First-principles data

- In8As7Sb (P-4m2), +1.2% biaxial strain parallel to (001): HSE12 (remark: doubtful: the k-mesh, or the interpolation on it, may be too coarse) total energy per atom referenced to zero strain 2.725 meV atom⁻¹, average in-plane stress (σ_xx + σ_yy)/2 (tensile > 0) 1.240 GPa
- AuTi4C2As (P-6m2), +4.5% [11-20] uniaxial strain: PET-OMat-S (machine-learned potential) total energy per atom referenced to zero strain 13.54 meV atom⁻¹, uniaxial stress (+ tensile, − compressive) 7.189 GPa
- SnIn2AgAu2 (R3m), -3.6% biaxial strain parallel to (0001): PET-MAD-S 1.6 (machine-learned potential) total energy per atom referenced to zero strain 15.51 meV atom⁻¹, average in-plane stress (σ_xx + σ_yy)/2 (tensile > 0) -2.975 GPa
- Al4Ga2N3P3 (Cm), -1% biaxial strain parallel to (100): GGA-PBEsol total energy per atom referenced to zero strain 2.291 meV atom⁻¹, average in-plane stress (σ_xx + σ_yy)/2 (tensile > 0) -2.409 GPa
- CuY3Se6 (P-1), +1% [001] uniaxial strain: HISS total energy per atom referenced to zero strain 0.558 meV atom⁻¹, uniaxial stress (+ tensile, − compressive) 0.697 GPa
- post-perovskite PtCaO3, under +2.25% shear between [100] and [010]: PET-OMAD-S (machine-learned potential) total energy per atom referenced to zero strain 1.436 meV atom⁻¹, tangential stress 1.794 GPa
- Ag2EuSi2 (I4/mmm), -0.8% biaxial strain parallel to (110): PET-OMat-S (machine-learned potential) total energy per atom referenced to zero strain 1.113 meV atom⁻¹, average in-plane stress (σ_xx + σ_yy)/2 (tensile > 0) -1.158 GPa
- Cu8Ag (P-31m), +1% axial strain along [1-100] at fixed cross-section: GGA-PBEsol total energy per atom referenced to zero strain 0.752 meV atom⁻¹, uniaxial stress (+ tensile, − compressive) 2.490 GPa
- alpha-SnO (P4/nmm), -1.2% uniaxial strain along [110]: rVV10 total energy per atom referenced to zero strain 1.304 meV atom⁻¹, uniaxial stress (+ tensile, − compressive) -1.859 GPa
- Ag3PSe4 (Pmn21), +3% biaxial strain parallel to (001): PET-OMat-S+D3(BJ) (machine-learned potential) total energy per atom referenced to zero strain 10.14 meV atom⁻¹, average in-plane stress (σ_xx + σ_yy)/2 (tensile > 0) 2.230 GPa
- CoMn2Cr (Fm-3m), +1.6% biaxial strain parallel to (110): PET-OMat-S (machine-learned potential) total energy per atom referenced to zero strain 5.631 meV atom⁻¹, average in-plane stress (σ_xx + σ_yy)/2 (tensile > 0) 4.715 GPa
- Cd2Hg2S3Se (Pm), -2.25% biaxial strain in the (010) plane: r2SCAN meta-GGA total energy per atom referenced to zero strain 6.993 meV atom⁻¹, average in-plane stress (σ_xx + σ_yy)/2 (tensile > 0) -1.769 GPa